| Compound | Space group | Case | Method | Result |
|---|---|---|---|---|
| W₂Ta₃Ni | P4/mmm | shear strain of +4.5% between the [001] and [100] directions | r2SCAN+SOC | average DOS within approximately ±0.2 eV of the Fermi level 0.913 states/eV per atom; E(ε) − E(0) 7.217 meV per atom; tangential stress 3.234 GPa |
| Cu6SiGe | Pmm2 | -1% uniaxial strain along [100] | optB88-vdW | average DOS within approximately ±0.2 eV of the Fermi level 0.267 states/eV per atom |
| Mg6Rh2Pt | P-3m1 | +2% biaxial strain in the (0001) plane, other dimensions held | r2SCAN meta-GGA | average DOS within approximately ±0.2 eV of the Fermi level 0.279 states/eV per atom; E(ε) − E(0) 8.794 meV per atom; ⟨σ∥⟩ (tension positive) 4.128 GPa |
| UReB₃ | P6₃/mmc | uniaxial [112̄0] strain of +2.4%, laterally clamped | DFT (PBEsol) | average DOS within approximately ±0.2 eV of the Fermi level 0.745 states/eV per atom; E(ε) − E(0) 11.36 meV per atom; uniaxial stress (tension positive) 13.03 GPa |
| W₂RuB₂ | P4/mbm | - | DFT (PBEsol) | average DOS within approximately ±0.2 eV of the Fermi level 0.626 states/eV per atom |
| MoSeTe | C2/m | - | TM | average DOS within approximately ±0.2 eV of the Fermi level 0.305 states/eV per atom |
| Ti₂Co₃Al | P4/mmm | (001) in-plane biaxial strain of -1.5% | DFT (PBEsol) | average DOS within approximately ±0.2 eV of the Fermi level 0.862 states/eV per atom; DOS spin polarization near EF 12.69 %; maximum site-projected spin moment 0.787 μ_B; magnetocrystalline anisotropy per atom (positive favours an easy axis over an easy plane) -0.005 meV per atom; Ku -0.066 MJ/m³; element-resolved orbital moment for the most magnetic element 0.017 μ_B |
| TiGe | Cmmm | on the lattice of TiSi | HSE06 hybrid DFT | average DOS within approximately ±0.2 eV of the Fermi level 0.332 states/eV per atom |